DFT results

According to SevenNet-l3i5 (machine-learned potential), NaLiB2O4 (space group Pc) has a Debye temperature from elastic constants of 484.2 K. At the r2SCAN level, B4 La1 Ru6 Th1 (space group P6/mmm, No. 191) shows a Debye temperature from elastic constants of 440.1 K.